First-principles data

MoVS4, 2D form, +1.6% uniaxial strain in its plane, at right angles to a shortest lattice vector
functional: DFT-PBEsol
lateral strain ε_lat (in-plane): -0.372 %

SnGeSb4Te8, 2D form, +2% uniaxial strain along a shortest lattice vector
functional: DFT-PBE
lateral strain ε_lat (in-plane): -0.460 %

arsenic(III) telluride (As2Te3), 2D form, +0.75% uniaxial strain along a shortest lattice vector
functional: DFT-PBEsol
lateral strain ε_lat (in-plane): -0.318 %

YCI, sheet, +1% uniaxial strain along a shortest lattice vector
functional: DFT-PBE
lateral strain ε_lat (in-plane): -0.151 %